## amorphous HfO$_{2}$ with 6.7 OH/nm², reaction Ru(tmm)(CO)3 → Ru(tmm)(CO)2* + CO (Ru(tmm)(CO)3 = tricarbonyl(trimethylenemethane)ruthenium) at a full inhibitor layer of acetic acid (bound by AcOH + OH* → C2H3O2* + H2O; 6.7 per nm²), A = 1.19 nm², P = 10 Pa
transition-state theory on optB88-vdW//r2SCAN+rVV10 results
remark: not checked against measurements; a structure isn't fully relaxed; a surface atom is drawn up, over an unknown barrier; from a constrained structure, not a true saddle; one patch of a glass that a learned potential made; other bonds change too; with estimated vibrations
log10 of the rate constant of the reaction from the adsorbed state in s⁻¹ (250 °C): -29.9

## gas-phase dissociative electron attachment e⁻ + RuCpMe → RuCp⁻ + CH3
ωB97M-V//ωB97X-D3(BJ) results
remark: not checked against measurements; a ground state's spin is unsure
thermochemical threshold energy at 0 K: 2.40 eV

## cubic diamond (C), Mo$_\text{C}$ center, charge state -1, 1 unpaired electron, free-carrier scattering neglected
HSE06 (partly with r2SCAN force constants) + T-matrix and Boltzmann transport results
remark: the same calculation in r2SCAN missed its lab check on dopants that give free carriers; leaves out scattering by the defect's spin or reorientation; rough, as it's largely extrapolated to long waves; rough, as its electronic state depends on the k-points; the force constants are rough
lattice thermal conductivity at 300 K (1e21 defects/cm³): 127 W/(m K)

## CH$_{3}$C* ⟶ CH$_{2}$C* + H* dissociation on the mixed Ru/Si-terminated (110) facet of RuSi (CsCl type)
rev-vdW-DF2 results
remark: not checked against measurements
reaction energy (each species adsorbed separately): 0.04 eV

## the gas-phase dissociative ionization e⁻ + 1,3-C4F6 → CF2CFCCF2⁺ + F + 2 e⁻, parent molecule: hexafluoro-1,3-butadiene
B2GP-PLYP-D3(BJ)//ωB97X-D3(BJ) results
remark: this method's mean absolute error is over its lab check's limit
thermochemical threshold energy at 0 K: 12.87 eV

## gas-phase oxidative addition of H$_{2}$O to Rh(CH$_{2}$CHCH$_{2}$)(CO)$_{2}$ to form RhH(CH$_{2}$CHCH$_{2}$)(OH)(CO)$_{2}$
CCSD(T)//ωB97X-D3(BJ) results
remark: the same calculation in ωB97M-V missed its lab check on activation energies; its basis overbinds saddles with such heavy atoms, so the barrier is probably too low
activation enthalpy at 298 K (from separated reactants, singlet path): 170.0 kJ/mol

## gas-phase oxidative addition MoCp2 + H2 → MoH2Cp2
transition-state theory with Eckart tunneling on PW6B95-D3(BJ)//ωB97X-D3(BJ) results
remark: the same calculation in ωB97M-V missed its lab check on rates; needs a change of spin, so may be far slower; may be far slower at low pressure; a path in another spin may be far faster
log10 of the rate constant in cm³ molecule⁻¹ s⁻¹ (100 °C, triplet path, high-pressure limit): -23.1
log10 of the rate constant in cm³ molecule⁻¹ s⁻¹ (200 °C, triplet path, high-pressure limit): -20.5
log10 of the rate constant in cm³ molecule⁻¹ s⁻¹ (300 °C, triplet path, high-pressure limit): -18.8
log10 of the rate constant in cm³ molecule⁻¹ s⁻¹ (400 °C, triplet path, high-pressure limit): -17.6

## adsorbed CO on bare Ta(110), adsorbed without dissociation, 0.81/nm²
r2SCAN+rVV10 results
shortest bond from adsorbate O to surface Ta: 2.22 Å
shortest bond from adsorbate C to surface Ta: 2.02 Å
largest change in C-O bond length on adsorption: 0.230 Å

## alpha-quartz SiO2 (P3221), Be on Si's site, net spin 1 μB at charge -1 and 0 μB at charge -2
HISS results
mass-weighted displacement ΔQ between the charge states (-1/-2): 2.98 amu^½ Å
largest displacement of an atom between the charge states (-1/-2): 0.28 Å

## amorphous In-Ga-Zn-O (In:Ga:Zn = 2:1:2), O atom (bonded to 1 In and 2 Ga; 2.70 Å from the defect) at interstitial H (charge -1; as H on metal; nearest metals Ga at 1.6 Å, Ga at 2.1 Å, Zn at 2.9 Å, Ga at 3.2 Å and Ga at 3.2 Å)
r2SCAN results
remark: not checked against measurements; a learned potential made the glass; usually not the lowest form at this charge; without the cell's charged background, about 0.2 eV higher per unit of positive charge; with the core hole its sign may differ
initial-state O 1s binding-energy shift (relative to its element's mean in the defect-free film): -0.02 eV
initial-state O 1s binding-energy shift (relative to the same atom without the defect): -0.18 eV

## SiH2I2 adsorbed on bare CoSi2(111), ending in a Si-Co-Si trilayer, coverage 0.91 per nm², reacted: split into SiH2 (on Co and Si) and 2 × I (on Co and Si), 2 I-Si bonds opened
vdW-DF2 results
remark: not checked against measurements; other products may be lower
reactive adsorption energy from the gas (negative if exothermic): -1.00 eV

## gas-phase dissociative electron attachment e⁻ + TeH(OSiMe3) → Te(OSiMe3)⁻ + H
ωB97M-V//ωB97X-D3(BJ) results
remark: not checked against measurements
thermochemical threshold energy at 0 K: 0.56 eV